HSE06 gives Rb2TlAgF6 in Fm-3m a calculated band gap of 2.53 eV.
r2SCAN+rVV10 gives Na3VS4 (sodium tetrathiovanadate) in P-421c a formation energy of -1.22 eV per atom.
PBEsol predicts that Sr2PtZnGe2 in P-6m2 has a total magnetic moment per atom of 0.00 μB per atom.
r2SCAN gives Fe3Si in P63/mmc a D_calc of 7.09 g/cm^3, a cohesive energy per atom of 4.82 eV per atom and a density of states at the Fermi level of 0.56 per eV per atom. Measurements on Fe3Si (D0_3, Fm-3m) find a density of 7.25 g/cm³ (from lattice parameters).
HSE06 predicts that layered perovskite lanthanum dititanate in P21 has a calculated Eg (direct) of 4.50 eV. In experiments on it, the band gap is 3.8 eV (monoclinic perovskite).
optB86b-vdW predicts that AuCN in P6mm has a D_calc of 7.39 g/cm^3 and an energy above the convex hull of competing phases of 404 meV per atom. In the lab, AuCN (P6mm) shows a density of 7.122 g/cm³.
PBE predicts that Ni2PdSi in I4/mcm has an atomic volume of 12.2 Å3/atom.
r2SCAN gives Li4RhH4 in I4/m a formation energy of -0.46 eV per atom.